{"formula": "HfO2 (hafnia)", "sg": "Pca21", "case": "tantalum-for-hafnium substitution complexed with a silicon-for-hafnium substitution, ground-state configuration in each charge state", "xc": "DD-r2SCAN", "remark": "its two charges lie on unlike sites or axes; not checked against measurements", "E(-/2-) - E_VBM [eV]": 5.55, "pressure derivative of the (-1/-2) level position above the valence-band maximum [meV/GPa]": 23, "pressure coefficient of E_C − ε(-1/-2) [meV/GPa]": -12}
{"formula": "OH-terminated amorphous SiO2 (4.1 OH nm⁻²)", "case": "band of the symmetric Si-O stretch of O bonded to C and Si (mixed with the symmetric Si-O stretch of O bonded to two Si; one mode per cell) at the reacting site after the step O-H* + SiPh(OMe)3 → O-SiPh(OMe)2* + MeOH, 1.5 nm² supercell", "xc": "rev-vdW-DF2", "remark": "one small patch, and a learned potential made the glass; the product may have lower forms", "mean bond length ⟨r⟩ of the stretching bonds [angstrom]": 1.661}
{"formula": "RuAl (ruthenium aluminide)", "sg": "Pm-3m", "case": "atomic site-swapping disorder, LRO parameter η = 0.51 (η = 1 perfectly ordered, η = 0 random), spins initialized parallel", "xc": "LDA on PBEsol geometries", "remark": "relaxed without spin", "mean absolute local magnetic moment [μ_B]": 0.00, "maximum magnitude of the on-site magnetic moment [μ_B]": 0.83}
{"formula": "hydroxylated (111) surface of bixbyite-type Y2O3 with a bridging OH coverage of 3.1 nm⁻²", "case": "surface Y atom (bonded to 5 O, and to O of the adsorbate; 1.5 Å below the adsorbate-free surface's top heavy atom) beside reacted acetylacetone (enol) (split into C5H7O2 (on Y) and H (on O)), adsorbed at an areal density of 0.52/nm²", "xc": "HSE06 ΔSCF on r2SCAN+rVV10 geometries", "remark": "its lab check passed, but had no case like this; its calibration, in a metal, may not carry over; other products may be lower; less sure for a transition metal in a compound", "binding energy E_b of the yttrium 3d5/2 level with respect to the vacuum level of the surface without adsorbates (calibrated to one measured line) [eV]": 160.44}
{"formula": "atomic H adsorbed on Ir(211) precovered with 3.7 Si per nm²", "case": "1.09 nm² cell", "xc": "rev-vdW-DF2", "remark": "this method missed its lab check on clean surfaces", "formation energy relative to H2(g) [eV]": -0.70, "change in adsorbate binding energy from the clean surface (positive = weakened, negative = strengthened) [eV]": 0.07}
{"formula": "gas-phase reaction HfCp2Cl2 + cyclo[CH2SiH2CH2SiH2] → Hf(CH2SiH2CH2SiH2(cyclo[CHCHCHCHCH]))CpCl2", "case": "second reactant: a molecular model of a carbosilane ring of two Si; surface modeled: a low-k organosilicate", "xc": "transition-state theory with Eckart tunneling on r2SCAN-D4//ωB97X-D3(BJ)", "remark": "not checked against measurements; another of the model's groups binds in the highest saddle, which may lie too low", "log10 of the bimolecular rate constant in cm³/(molecule·s) at 100 °C (high-pressure limit)": -44.3, "log10 of the bimolecular rate constant in cm³/(molecule·s) at 200 °C (high-pressure limit)": -38.3, "log10 of the bimolecular rate constant in cm³/(molecule·s) at 300 °C (high-pressure limit)": -34.4, "log10 of the bimolecular rate constant in cm³/(molecule·s) at 400 °C (high-pressure limit)": -31.6}
{"formula": "protolytic elimination of HCl from Ti(OH)3Cl + H2O to form Ti(OH)4 in the gas phase", "xc": "transition-state theory with Eckart tunneling on PBE0-D3(BJ)//ωB97X-D3(BJ)", "remark": "the same calculation in ωB97M-V missed its lab check on rates", "log10 of the bimolecular rate constant in cm³/(molecule·s) at 100 °C (high-pressure limit)": -16.4, "log10 of the bimolecular rate constant in cm³/(molecule·s) at 200 °C (high-pressure limit)": -15.8, "log10 of the bimolecular rate constant in cm³/(molecule·s) at 300 °C (high-pressure limit)": -15.4, "log10 of the bimolecular rate constant in cm³/(molecule·s) at 400 °C (high-pressure limit)": -15.1}
{"formula": "amorphous phase of In-Ga-Zn-O with 5:1:3 cation stoichiometry", "case": "O atom (bonded to 2 In and 2 Zn; 3.76 Å from the defect) at interstitial H (charge -1; as a hydroxyl; nearest metals Zn at 2.3 Å, Zn at 2.4 Å, In at 2.5 Å, Zn at 2.7 Å and Ga at 2.8 Å)", "xc": "r²SCAN", "remark": "such values missed their lab check; a learned potential made the glass; the structure isn't a minimum in HSE06; it may ionize in a larger cell; metals trap two of the electrons, and in HSE06 such forms are almost never as stable as charge +1; includes a lasting rearrangement of the glass; the sign means little, as η is near 1", "¹⁷O C_Q [MHz]": -1.52, "asymmetry η_Q of the quadrupole coupling tensor": 0.94}